Formula; Symmetry; Case; Functional; Remark; Result
amorphous InGaZnO4 of low density (5.53 g/cm³); -; "O atom (bonded to 1 In, 1 Ga and 2 Zn; 3.77 Å from the defect) at an O vacancy (charge 0; the missing O was bonded to 3 In and 1 Zn; nearest metals In at 1.7 Å, Zn at 2.0 Å, In at 2.5 Å, In at 2.9 Å and In at 2.9 Å)"; LAK on r²SCAN geometries; "such values missed their lab check; a learned potential made the glass"; NQCC C_Q for ¹⁷O 2.12 MHz
SnBr4 on an otherwise clean Cu(111) surface; -; coverage 1.14 per nm², reacted: split into SnBr2 (on Cu) and 2 × Br (on Cu), 2 Br-Sn bonds opened; r²SCAN+rVV10 in VASP; this method missed its lab check; reactive adsorption energy from the gas (negative if exothermic) -4.36 eV
otherwise H-terminated Ge(001)-(2×1); -; "reaction Cl* + H* → HCl(g) (recombinative desorption; both atoms leave one Ge atom) with both atoms from the first of two neighbouring top atoms that aren't dimerised (GeH-Cl and GeH-H), 2.56 nm² cell"; transition-state theory on ωB97M-V//r²SCAN+rVV10 with a CCSD(T) cluster correction; r2SCAN+rVV10 missed its lab check on barriers; "base-10 logarithm of the barrier-crossing rate constant in s⁻¹ at 300 °C -4.8; base-10 logarithm of the barrier-crossing rate constant in s⁻¹ at 400 °C -2.0; base-10 logarithm of the barrier-crossing rate constant in s⁻¹ at 500 °C 0.0"
RhScSi; Pnma; r2SCAN structure, axes b < a < c; r²SCAN with spin–orbit coupling; -; "specific Sharvin conductance, (001) plane 0.252 ×10¹⁵ S/m²; specific Sharvin conductance, (100) plane 0.224 ×10¹⁵ S/m²; specific Sharvin conductance, (010) plane 0.349 ×10¹⁵ S/m²; specific Sharvin conductance, (110) plane 0.324 ×10¹⁵ S/m²; specific Sharvin conductance, (101) plane 0.265 ×10¹⁵ S/m²; specific Sharvin conductance, (011) plane 0.340 ×10¹⁵ S/m²"